Simulation summary

- amorphous indium-gallium oxide (3:1 In:Ga), In atom (bonded to 6 O; 3.28 Å from the defect) at interstitial H (charge -1; as H on metal; nearest metals Ga at 1.7 Å, In at 2.3 Å, Ga at 2.9 Å, Ga at 3.2 Å and In at 3.3 Å): r2SCAN (remark: not checked against measurements; a learned potential made the glass; usually not the lowest form at this charge; without the cell's charged background, about 0.2 eV higher per unit of positive charge; with the core hole its sign may differ) initial-state chemical shift of the In 1s binding energy from its mean in the defect-free film 0.08 eV, defect-induced initial-state shift in the In 1s binding energy of the same atom 0.20 eV
- bare AlN(10-10) surface with no adsorbates, band of the symmetric Si-C stretch of CH3 bonded to Si (mixed with the antisymmetric Al-N stretch of N bonded to three Al and Si; the lower in wavenumber of 2 such; one mode per cell) at the reacting site after the step SiMe3(NMe2) → SiMe3* + NMe2*, supercell cross-section 0.9 nm²: r2SCAN+rVV10 (remark: the product may have lower forms) harmonic vibrational frequency 647 1/cm, harmonic vibrational frequency upon H-to-D isotopic substitution 598 1/cm
- non-crystalline In–Ga–Zn oxide with [In]:[Ga]:[Zn] = 1:2:1, O atom (of a hydroxyl; neighbours In at 2.26 Å (which has 6 O), Zn at 2.34 Å (5 O), Zn at 2.42 Å (5 O), In at 2.64 Å (6 O); H at 0.968 Å; 0.97 Å from the defect) at interstitial H (charge -1; as a hydroxyl; nearest metals In at 2.5 Å, Zn at 2.6 Å, In at 2.7 Å, In at 2.7 Å and Zn at 2.8 Å): HSE06 on r2SCAN geometries (remark: such values missed their lab check; a learned potential made the glass; it may ionize in a larger cell; metals trap two of the electrons, and in HSE06 such forms are almost never as stable as charge +1; includes a lasting rearrangement of the glass) C_Q(¹⁷O) -6.31 MHz, quadrupolar asymmetry 0.47
- amorphous InGaZnO4 (cooled at 3 K/ps), In atom (bonded to 6 O at 2.07 to 2.23 Å), defect-free, quenched sample 6: LAK on r2SCAN geometries (remark: such values missed their lab check, which had only other elements; a learned potential made the glass) quadrupole coupling constant C_Q of ¹¹⁵In 117 MHz
- Zr-O bond breaking by HF2⁻(aq) in ZrO2 modeled as a Zr(OH)3-OZr(OH)3 cluster, extra explicit waters: 2, etchant: 1 M, path: new group binds to the metal first: ωB97M-V/C-PCM//B3LYP-D4 (remark: this method missed its lab check; includes the metal's uptake of water; the metal may hold too few waters; forms with a further bridge, which can be much lower, were left out) IM3 free energy (ΔG) measured from the separate reactants at 25 °C with a new group other than water attached to the metal before bond cleavage -205.2 kJ/mol, relative Gibbs energy of TS4 (Zr-O bond breaking, 25 °C, separated reactants set to zero) -138.7 kJ/mol, Gibbs energy ΔG of the post-reactive complex relative to the reactants at infinite separation (25 °C) -151.2 kJ/mol
- amorphous Ga-Zn oxide (Ga:Zn = 1:5), O atom (bonded to 1 Ga and 3 Zn; 3.04 Å from the defect) at an O vacancy (charge 0; the missing O was bonded to 1 Ga and 3 Zn; nearest metals Ga at 1.4 Å, Zn at 1.7 Å, Zn at 2.0 Å, Zn at 2.3 Å and Zn at 3.4 Å): r2SCAN (remark: such values missed their lab check; a learned potential made the glass) C_Q(¹⁷O) 2.68 MHz, quadrupolar asymmetry 0.70
- the aqueous cleavage of the Hf-O bond of Hf(OH)3-OY(OH)2(H2O) (a cluster model of doped or mixed HfO2) by acid hydrolysis with H3O⁺, 3 further explicit waters, etchant at 1 mol/L, hydrolysis: ωB97M-V/SMD//B3LYP-D4 (remark: this method missed its lab check; the metal has fewer neighbors than in many solids, so may react far more easily than its film; the metal may hold too few waters; ωB97M-V's barriers on metals are below measured ones; forms with a further bridge, which can be much lower, were left out) electronic part (gas phase) of the Gibbs activation barrier at 25 °C 67.2 kJ/mol, continuum solvation contribution to ΔG‡ at 25 °C -0.1 kJ/mol, ΔH‡_thermal (25 °C, excl. ZPE) 0.6 kJ/mol
- wurtzite ZnO (P63mc), Cu on Zn's site next to S on O's site, charge +1, spin 1, about Cs symmetry, nucleus: Cu with 3 O at 1.88 to 1.90 Å and 1 S at 2.24 Å, part of the defect and with the most spin: PBEsol on HSE06 geometries (remark: not checked against measurements; another electronic state than HSE06's) ⁶³Cu NQCC (eQV_zz/h) -49.0 MHz
- monoclinic zirconium(IV) oxide, substitutional Ni on the Zr site, overall spin moment 2 μB when the defect charge is +2, 1 μB when it is +1, metastable arrangement when it is +2: HISS (remark: the same atoms are lower as another defect) configuration coordinate displacement ΔQ for the +2/+1 transition 2.77 amu^½ Å, largest shift in atomic position between the relaxed +2 and +1 charge states 0.18 Å
- rutile GeO2 (P42/mnm), F on O's site, charge +1: r2SCAN + T-matrix (remark: not checked against measurements; the defect's scattering is probably a little low; a charged defect's resonance can depend on the cell's size) lowest resonance frequency of phonon scattering from scattering phase shifts, sharp and broad resonances alike 8.6 THz
- gaseous ZnEt2(AsH3), name: (arsine)diethylzinc: binary-encounter-Bethe (BEB) theory on G0W0 levels//ωB97X-D3(BJ) (remark: this method missed its lab check) peak total electron-impact ionisation cross-section 21.1 Å²
- reaction chd* → cyclo[CH2CHCHCHCHCH]* + H* on Rh(111) precovered with 1.3 hfac per nm², 1.57 nm² cell, chd: 1,3-cyclohexadiene, hfac: hexafluoroacetylacetonate: RPBE//rev-vdW-DF2 (remark: the clean surface's cell may differ in width; the clean surface's value is doubtful) difference in gas-referenced transition-state energy between the covered and clean surfaces (covered − clean) -0.05 eV
- elementary step MoO2Br2* → MoO2Br* + Br* on the Si termination of Mo3Si(110) at 14.8 nm⁻² H precoverage, cell cross-section 1.35 nm^2: RPBE//rev-vdW-DF2 (remark: the layer rearranges into a higher form than its reference, and a lower one may exist; the barrier may be too high, as the path starts above the reactants' lowest state) activation energy (Ea) relative to the adsorbed reactant state 1.14 eV
- CH2OH adsorbed on Al-terminated Ni2Al3(10-11): rev-vdW-DF2 net charge of the adsorbed species by Bader analysis -0.87 e, work-function difference between the surface with and without the adsorbate, one adsorbate per 1.21 nm² -0.44 eV, highest unscaled harmonic adsorbate frequency ω_max 3603 1/cm
- gaseous Rh(NH2)F5: PW6B95-D3(BJ)//ωB97X-D3(BJ) (remark: spin-contaminated) energy of the quartet relative to the doublet 4.2 kJ/mol
- reaction RhCl(CO)2* + H* → Rh(CO)2* + HCl* on Si-terminated MnP-type RhSi(011) (axes b < a < c) precovered with 12.6 H per nm², cell cross-section 1.58 nm^2: optB88-vdW//rev-vdW-DF2 (remark: the same calculation in rev-vdW-DF2 missed its lab check on clean surfaces' barriers) difference in gas-referenced transition-state energy between the covered and clean surfaces (covered − clean) 1.54 eV
- GaAs (gallium monoarsenide), substitutional W on the Ga site, charge +1, spin 1, about Td symmetry, nucleus: W with 4 As at 2.46 Å, part of the defect and with the most spin: DD-PBE0 on HSE06 geometries (remark: transition-metal guests' couplings missed their lab check; the orbital term is left out, and may be large; the isotropic part lacks core polarization) dipolar hyperfine constant T(¹⁸³W) (A∥ = A_iso + 2T) 0.00 MHz
- non-crystalline In–Ga–Zn oxide with [In]:[Ga]:[Zn] = 1:1:2, Zn atom (bonded to 5 O; 3.84 Å from the defect) at an O vacancy (charge +2; the missing O was bonded to 2 Ga and 1 Zn; nearest metals Zn at 2.6 Å, Ga at 2.9 Å, Ga at 3.0 Å, Zn at 3.1 Å and Zn at 3.2 Å): LAK on r2SCAN geometries (remark: such values missed their lab check; a learned potential made the glass; includes a lasting rearrangement of the glass) ⁶⁷Zn C_Q 30.3 MHz
- amorphous In-Ga-Zn oxide (In:Ga:Zn = 3:2:1), O atom (bonded to 2 In and 1 Ga; 3.02 Å from the defect) at an O vacancy (charge +2; the missing O was bonded to 4 In; nearest metals In at 2.3 Å, In at 2.4 Å, In at 2.6 Å, In at 2.7 Å and Ga at 3.3 Å): r2SCAN (remark: such values missed their lab check; a learned potential made the glass; the structure isn't a minimum in HSE06) C_Q(¹⁷O) 5.20 MHz, quadrupolar asymmetry 0.49
- clean InP(110), reaction Sb (adatom) + P (top layer) → Sb (top layer) + P (adatom) (an adatom's exchange into the top layer), 1.47 nm² cell: RPBE//r2SCAN+rVV10 (remark: not checked against measurements) activation barrier 0.95 eV, Ea,rev (from an intermediate) 0.53 eV
- ZnSe (zinc monoselenide), In–N defect pair (In_Zn–N_Se), charge 0, C3v symmetry, local vibrational mode: the highest of 2, mainly a stretch of In-N: r2SCAN change in harmonic vibrational frequency on ¹⁵N labelling of the ¹⁴N atom of the defect -17.3 1/cm
- solid Cu(tfac)2, molecular crystal, space group P-1, Z = 1 in the primitive cell: r2SCAN-D4//rev-vdW-DF2 (remark: the same calculation in rev-vdW-DF2 missed its lab check on differences between like compounds; melting and decomposition are ignored; this method overstates metal-organics' vapor pressures, on average over tenfold; a very soft mode may overstate the entropy and pressure) log₁₀(P_sat/Pa) at 75 °C -0.2
- ZnTe (F-43m) with P on 1.56% of the Te sites (2.8×10²⁰ cm⁻³), periodic array of neutral dopants, at the undoped r2SCAN+rVV10 lattice, no spin-orbit coupling: LAK on r2SCAN geometries (remark: the same calculation in HSE06 missed its lab check) optical band gap widening of the undoped host with the same number of holes in the rigid-band model 0.192 eV, conductivity effective mass of the undoped host with the same number of holes in the rigid-band model 0.517 m_e, bare plasma energy for the same number of holes in the rigid bands of the undoped host 0.861 eV
- beta-trisilicon tetranitride, P interstitial defect, charge state +2, 1 unpaired electron, free-carrier scattering neglected, defect concentration 1 × 10²⁰ cm⁻³: r2SCAN + T-matrix and Boltzmann transport (remark: this method missed its lab check on dopants that give free carriers; the defect's scattering is probably a little low; leaves out scattering by the defect's spin or reorientation; this method makes the pure crystal's conductivity far too high) mean defect-induced phonon scattering rate at 2 THz 1.2 ns⁻¹, mean defect-induced phonon scattering rate at 3 THz 18 ns⁻¹, mean defect-induced phonon scattering rate at 4 THz 110 ns⁻¹, mean defect-induced phonon scattering rate at 6 THz 77 ns⁻¹, mean defect-induced phonon scattering rate at 8 THz 110 ns⁻¹, mean defect-induced phonon scattering rate at 12 THz 96 ns⁻¹